DFT results

| Formula | Space group | Theory | Remark | Highest zone-center phonon frequency [cm-1] |
|---|---|---|---|---|
| MnMoF6 | R-3 | GGA-PBEsol | without LO-TO splitting | 537 |